Computed values

[r2SCAN] low-density amorphous structure of InGaZnO4 at 5.24 grams per cubic centimetre, O atom (bonded to 3 Ga and 1 Zn; 2.86 Å from the defect) at an O vacancy (charge 0; the missing O was bonded to 2 In and 1 Ga; nearest metals In at 1.7 Å, In at 1.8 Å, Ga at 2.2 Å, Ga at 2.9 Å and In at 3.4 Å) (remark: such values missed their lab check; a learned potential made the glass): electric quadrupole coupling constant C_Q of the O-17 nucleus = -2.63 MHz, asymmetry parameter of the nuclear quadrupole interaction = 0.76